formula, case, theory, remark, change in adsorption energy from the clean surface (positive if weaker) [eV]
CH3CHOH on Mo(110) in the presence of preadsorbed Cp (2.3 × 10¹⁴ cm⁻²), lateral cell area: 1.75 nm², rev-vdW-DF2, this method missed its lab check on clean surfaces; the clean surface's cell may differ in width, 0.17